{"compound": "V_O + 2F defect close to the β-Ga2O3(-201)/amorphous SiO2 interface", "system": "1.0 Å deep, β-Ga2O3 side of interface 1", "method": "r2SCAN", "remark": "one site in one model; not checked against measurements", "Eb relative to 2 free F atoms (positive if bound), at fixed charge q = +1 [eV]": 8.91, "Eb relative to 2 free F atoms (positive if bound), at fixed charge q = 0 [eV]": 11.32, "binding energy (positive if bound) relative to 2 free F atoms (Fermi level at the VBM of β-Ga2O3) [eV]": 5.88, "binding energy (positive if bound) relative to 2 free F atoms (Fermi level at mid-gap of β-Ga2O3) [eV]": 8.77, "binding energy (positive if bound) relative to 2 free F atoms (Fermi level at the CBM of β-Ga2O3) [eV]": 11.32}